| Formula | Space group | Method | Result |
|---|---|---|---|
| Lu6Pb3O2 | I4/mmm | DFT (r2SCAN) | density of states within about 0.4 eV of the Fermi level 0.449 states/eV per atom |
| La2AsS | P4/mmm | DFT (LDA) | volume 26.0 Å³/atom |